DFT results

Within DFT (r2SCAN), NaGaSe2 (I-42d) is found to have a shear modulus of elasticity of 10 GPa and a modulus of elasticity in tension of 26 GPa.